Simulation summary

[HSE06] La3Pd (1 0 0) surface [#62], 3.6-Å-thick slab: density of states within about 0.2 eV of the Fermi level = 1.509 states/eV per atom
[r2SCAN+D3(BJ)] GeBiTe3 [#162], Sn_Bi, 1 of 6 replaced: lattice constant a = 7.333 Å, lattice constant c = 7.368 Å, mean distance from the doped site to its 6 nearest neighbours = 3.121 Å, change in volume per atom = -1.787 %
[HSE06] Cs3ReO4 [#44], Se_O (5-fold site), 1 of 16 replaced: calculated widest gap near the Fermi level = 2.336 eV, calculated gap between filled and empty levels = 2.336 eV
[r2SCAN+SOC] AgCu2 (1 0 1) surface [#139], 10.6-Å-thick slab: work function = 4.4 eV
[r2SCAN+D3(BJ)] In3Se4 [#166]: lattice constant a = 3.991 Å, lattice constant c = 38.37 Å; vs experiment: a = 3.964, c = 39.59 Å (layered rhombohedral)
[r2SCAN] FeCo2Ni (1 1 0) surface [#99], 3.5-Å-thick slab: density of states within about 0.2 eV of the Fermi level = 0.916 states/eV per atom, spin polarisation near the Fermi level = -78.68 %, largest spin moment on one atom = 3.093 μB
[HSE12s] Au3Cu (0 0 1) surface [#59], 9.8-Å-thick slab (remark: doubtful): density of states within about 0.2 eV of the Fermi level = 0.243 states/eV per atom
[PBEsol] Fe3PtPd2 (1 1 0) surface [#47], 4.3-Å-thick slab: surface energy = 2.0 J/m2